Calculated properties

We ran rev-vdW-DF2 on Al(CH$_3$)$_2$Cl* dissociating to Al(CH$_3$)$_2$* + Cl* on Al/Cu-terminated θ-CuAl$_2$(101) and found that its Al-Cl distance in the transition state (breaking bond) is 3.29 Å, its magnitude of the transition state's imaginary frequency (rigid slab) is 51 cm-1, its net Bader charge on the adsorbate in the transition state is -0.24 e and its zero-point correction to the forward barrier is -0.02 eV.
When AlClF$_2$_ads → AlF$_2$_ads + Cl_ads on aluminum-terminated Ni$_2$Al$_3$(10$\bar{1}$1) is calculated with rev-vdW-DF2, the Al-Cl distance in the transition state (breaking bond) is 3.69 Å, the magnitude of the transition state's imaginary frequency (rigid slab) is 51 cm-1, the net Bader charge on the adsorbate in the transition state is -1.60 e and the zero-point correction to the forward barrier is -0.02 eV.
When Al(CH$_3$)Cl(a) → Al(CH$_3$)(a) + Cl(a) on RuAl(110)-Al/Ru is calculated with rev-vdW-DF2, the Al-Cl distance in the transition state (breaking bond) is 2.59 Å, the magnitude of the transition state's imaginary frequency (rigid slab) is 89 cm-1, the net Bader charge on the adsorbate in the transition state is 0.53 e and the zero-point correction to the forward barrier is -0.01 eV.